First-principles data

[HSE06] Pd3Cu2Au3 (Amm2) (remark: doubtful: it includes the strain energy of another functional's geometry): mixing enthalpy with respect to Cmmm Pd3Cu5 and Cmmm Pd3Au5 = -12.25 meV per atom